Calculated properties

film of Co2AlSi2(0001) (P-3m1) on CdSe(11-20) (P6_3mc)
functional: r2SCAN+rVV10
remark: this method failed a lab check: work of separation
work of separation per unit area: 0.882 J m⁻²

Rh(111) on PbF2(111) (fluorite structure)
functional: r2SCAN+rVV10
remark: this method failed a lab check: a work of adhesion's change between two substrates
interface separation energy: 0.890 J m⁻²
work of adhesion (limited to the metal's work of cohesion): 0.886 J m⁻²
contact angle: 132 degrees

film of SrMoO4(001) (I4_1/a) on GdScO3(100) (Pnma)
functional: r2SCAN+rVV10
work of separation per unit area: 1.07 J m⁻²
shortest interatomic distance across the interface: 2.26 Å
dipole potential step across the interface: -0.290 eV

film of Mo2N(001) (I4_1/amd) on NiO(100) (Fm-3m)
functional: r2SCAN+rVV10
remark: this method failed a lab check: work of separation
work of separation per unit area: 3.09 J m⁻²

film of TaO2(110) (P4_2/mnm) on LaRu2(111) (Fd-3m)
functional: r2SCAN+rVV10
work of separation per unit area: 2.20 J m⁻²
shortest interatomic distance across the interface: 2.15 Å
work function difference (film minus the substrate): 0.832 eV

film of TaAs2(100) (C2/m) on Ta2O5(110) (C2/c), lattice match 2
functional: r2SCAN+rVV10
remark: this method failed a lab check: work of separation
work of separation per unit area: 0.981 J m⁻²

film of LaRh2(111) (Fd-3m) on InTaO4(010) (P2/c)
functional: r2SCAN+rVV10
remark: this method failed a lab check: work of separation
work of separation per unit area: 2.25 J m⁻²

film of SmRh(110) (Pm-3m) on Bi2O2Te(103) (I4/mmm)
functional: r2SCAN+rVV10
remark: this method failed a lab check: work of separation
work of separation per unit area: 2.16 J m⁻²

film of InSe(0001) (R3m) on Bi2Se3(0001) (R-3m)
functional: r2SCAN+rVV10
work of separation per unit area: 0.274 J m⁻²
shortest interatomic distance across the interface: 3.74 Å
dipole potential step across the interface: -0.00385 eV

film of TbNiSb(110) (F-43m) on Cu2SiSe3(010) (Cc)
functional: r2SCAN+rVV10
work of separation per unit area: 1.49 J m⁻²
shortest interatomic distance across the interface: 2.15 Å
dipole potential step across the interface: -1.19 eV

film of Cr3C2(001) (Pnma) on Ag(110) (Fm-3m)
functional: r2SCAN+rVV10
work of separation per unit area: 2.64 J m⁻²
shortest interatomic distance across the interface: 2.43 Å
work function difference (film minus the substrate): 0.527 eV

film of KHoS2(10-14) (R-3m) on InP(110) (F-43m)
functional: r2SCAN+rVV10
work of separation per unit area: 0.589 J m⁻²
shortest interatomic distance across the interface: 2.64 Å
dipole potential step across the interface: -1.13 eV

film of SnSe(100) (Pnma) on BaMg2Sb2(0001) (P-3m1)
functional: r2SCAN+rVV10
work of separation per unit area: 0.559 J m⁻²
shortest interatomic distance across the interface: 2.71 Å
dipole potential step across the interface: 0.0485 eV

Fd-3m La2Hf2O7(110) on C2/m Zn2V2O7(021)
functional: r2SCAN+rVV10
work of separation per unit area: 1.04 J m⁻²
shortest interatomic distance across the interface: 1.74 Å
dipole potential step across the interface: -1.02 eV

film of PtIn2(111) (Fm-3m) on NiSi2(111) (Fm-3m)
functional: r2SCAN+rVV10
work of separation per unit area: 1.60 J m⁻²
shortest interatomic distance across the interface: 2.53 Å
work function difference (film minus the substrate): -0.477 eV

F-43m GaSb(110) on Pnma Ca2Si(011)
functional: r2SCAN+rVV10
work of separation per unit area: 1.19 J m⁻²
shortest interatomic distance across the interface: 2.38 Å
dipole potential step across the interface: 1.64 eV

film of SrTiO3(110) (Pm-3m) on Cu3VSe4(110) (P-43m), lattice match 2
functional: r2SCAN+rVV10
work of separation per unit area: 0.830 J m⁻²
shortest interatomic distance across the interface: 1.90 Å
dipole potential step across the interface: -0.220 eV

Fd-3m ZrMo2(111) on Fddd RuAl2(001)
functional: r2SCAN+rVV10
remark: this method failed a lab check: work of separation
work of separation per unit area: 4.41 J m⁻²

film of BaTiO3(100) (P4mm) on InP(100) (F-43m), lattice match 2
functional: r2SCAN+rVV10
work of separation per unit area: 1.26 J m⁻²
shortest interatomic distance across the interface: 2.10 Å
dipole potential step across the interface: 0.196 eV

film of Xe(100) (Fm-3m) on Cu2O(111) (Pn-3m), lattice match 3
functional: r2SCAN+rVV10
work of separation per unit area: 0.244 J m⁻²
shortest interatomic distance across the interface: 2.68 Å
dipole potential step across the interface: -0.929 eV

film of InGaZnO4(11-20) (R3m) on RuSb2(010) (Pnnm)
functional: r2SCAN+rVV10
work of separation per unit area: 0.786 J m⁻²
shortest interatomic distance across the interface: 2.03 Å
dipole potential step across the interface: -0.0925 eV

film of Si2N2O(110) (Cmc2_1) on YCrO3(110) (Pnma)
functional: r2SCAN+rVV10
work of separation per unit area: 2.54 J m⁻²
shortest interatomic distance across the interface: 1.65 Å
dipole potential step across the interface: 2.99 eV

Pt(001) coating on Nb2O5(111)
functional: r2SCAN+rVV10
remark: this method failed a lab check: a work of adhesion's change between two substrates
interface separation energy: 1.07 J m⁻²
work of adhesion (limited to the metal's work of cohesion): 1.07 J m⁻²
contact angle: 125 degrees

film of Ta2N(11-2-1) (P-31m) on SrMg2N2(10-11) (P-3m1)
functional: r2SCAN+rVV10
remark: this method failed a lab check: work of separation
work of separation per unit area: 1.61 J m⁻²